Simulation summary

Within DFT (r2SCAN), LaSc4Cu5 (P4/mmm) is found to have a density of states at the Fermi energy of 0.64 per eV per atom.
GaZnPt2Ca (I-4m2) was studied in DFT (r2SCAN), where its density of states at the Fermi energy equals 0.36 per eV per atom.
rock-salt ScSe (Fm-3m) was studied in DFT (r2SCAN), where its density of states at the Fermi energy equals 0.60 per eV per atom.
Within DFT (r2SCAN), InRu4Sc5 (P4/mmm) is found to have a density of states at the Fermi energy of 0.53 per eV per atom.
HgBi2 (I4/mmm) was studied in r²SCAN+rVV10, where its density of states at the Fermi energy equals 0.43 per eV per atom.
Rh6Ca3As5 (Pmmn) was studied in DFT (r2SCAN), where its density of states at the Fermi energy equals 0.55 per eV per atom.
Sc5As4S (Immm) was studied in DFT (r2SCAN), where its density of states at the Fermi energy equals 0.20 per eV per atom.
Ag3SrGe (I4mm) was studied in DFT (r2SCAN), where its density of states at the Fermi energy equals 0.41 per eV per atom.
Within r²SCAN+rVV10, K4Sb3 (Cmcm) is found to have a density of states at the Fermi energy of 0.24 per eV per atom.
Within DFT (r2SCAN), Ag5As (Cmmm) is found to have a density of states at the Fermi energy of 0.27 per eV per atom.
Within DFT (r2SCAN), Hf4Ge2CN (P-3m1) is found to have a density of states at the Fermi energy of 0.35 per eV per atom.
Cu2Ir2La3Ge4 (Immm) was studied in DFT (r2SCAN), where its density of states at the Fermi energy equals 0.55 per eV per atom.
VTiSe4 (C2/m) was studied in r²SCAN+rVV10, where its density of states at the Fermi energy equals 0.27 per eV per atom.
Within DFT (r2SCAN), Cu3Nb (Pmmn) is found to have a density of states at the Fermi energy of 0.29 per eV per atom.
Ga2Fe3 (R-3m) was studied in DFT (r2SCAN), where its density of states at the Fermi energy equals 0.48 per eV per atom.
AgPt2La2 (P4/mbm) was studied in DFT (r2SCAN), where its density of states at the Fermi energy equals 0.69 per eV per atom.